First-principles data

Li2ZrO3 in Cmmm, (100) surface, 4.2 Å film / LDA / E$_{vac}$ − E$_{CBM}$ 1.71 eV
AgBiSF$_{2}$ in Cmcm, No. 63, (100)-oriented surface, 5.7 Å film / PBEsol / E$_{vac}$ − E$_{CBM}$ 4.01 eV
α-RuP$_{4}$, (010)-oriented surface, 11.6 Å film / EV93 / E$_{vac}$ − E$_{CBM}$ 4.46 eV
ScGaN2 in Cm, (010) surface, 6.7 Å film / HISS / E$_{vac}$ − E$_{CBM}$ 1.95 eV
Sr$_{2}$PtH$_{6}$ in Cmce, No. 64, (110)-oriented surface, 10.3 Å film / PBEsol / E$_{vac}$ − E$_{CBM}$ 2.02 eV
Tl$_{3}$SeF in P2$_{1}$/m, No. 11, (010)-oriented surface, 6.3 Å film / r2SCAN / E$_{vac}$ − E$_{CBM}$ 3.08 eV
SiS$_{2}$, two-dimensional crystal / r²SCAN+rVV10 / E$_{vac}$ − E$_{CBM}$ 5.02 eV
Y2ScAlO6 in R-3, (11-20) surface, 8.2 Å film / N12 / E$_{vac}$ − E$_{CBM}$ 2.14 eV
diamond cubic Si, (311)-oriented surface, 13.1 Å film, hydrogen-capped / HSE06 / E$_{vac}$ − E$_{CBM}$ 3.59 eV
Cd$_{3}$Zn$_{2}$S$_{3}$Se$_{2}$ in Imm2, No. 44, (100)-oriented surface, 8.1 Å film / HISS / E$_{vac}$ − E$_{CBM}$ 3.72 eV
ScPb$_{2}$BiO$_{6}$ in P2$_{1}$/c, No. 14, (010)-oriented surface, 11.7 Å film / HSE06 / E$_{vac}$ − E$_{CBM}$ 4.07 eV
Ce2N2Se in P-3m1, (10-11) surface, 12.1 Å film / PBEsol / E$_{vac}$ − E$_{CBM}$ 1.87 eV
Sb2SSeTe in C2/m, monoclinic, freestanding sheet, 3-layer / HISS / E$_{vac}$ − E$_{CBM}$ 4.66 eV
CsLiCdTe$_{2}$ in I$\bar{4}$m2, No. 119, (100)-oriented surface, 9.2 Å film / PBEsol / E$_{vac}$ − E$_{CBM}$ 3.03 eV
GdCuOSe in P4/nmm, No. 129, (100)-oriented surface, 5.8 Å film / r2SCAN / E$_{vac}$ − E$_{CBM}$ 2.72 eV
UB$_{2}$O$_{6}$ in C2/c, No. 15, two-dimensional crystal, 2 layers / rVV10 / E$_{vac}$ − E$_{CBM}$ 5.81 eV
Sc$_{2}$CF$_{2}$ in R$\bar{3}$m, No. 166, two-dimensional crystal, 1 layer / vdW-DF2 / E$_{vac}$ − E$_{CBM}$ 4.19 eV
MgZn$_{2}$Te$_{3}$ in I$\bar{4}$m2, No. 119, (100)-oriented surface, 10.9 Å film / r2SCAN / E$_{vac}$ − E$_{CBM}$ 3.26 eV
TlCuS in P4/nmm, No. 129, two-dimensional crystal, 1 layer / HSE06 / E$_{vac}$ − E$_{CBM}$ 2.20 eV
Sn$_{5}$S$_{6}$ in C2/m, No. 12, (110)-oriented surface, 11.8 Å film / HSE06 (remark: doubtful: the cells may differ in a second way, such as a distortion that only some of them made, so their differences needn't come from the stated change) / E$_{vac}$ − E$_{CBM}$ 4.05 eV
SrMn$_{2}$F$_{6}$ in P$\bar{3}$1m, No. 162, (10$\bar{1}$1)-oriented surface, 7.0 Å film / PBEsol / E$_{vac}$ − E$_{CBM}$ 2.44 eV
ZnSiO$_{3}$ in Pnc2, No. 30, (010)-oriented surface, 10.8 Å film / HSE06 / E$_{vac}$ − E$_{CBM}$ 3.16 eV
Rb$_{2}$NaRhCl$_{6}$ in P$\bar{3}$m1, No. 164, (10$\bar{1}$0)-oriented surface, 12.0 Å film / PBEsol / E$_{vac}$ − E$_{CBM}$ 3.45 eV
Sn$_{2}$GeSi in Pm, No. 6, (010)-oriented surface, 14.8 Å film, hydrogen-capped / PBEsol / E$_{vac}$ − E$_{CBM}$ 3.82 eV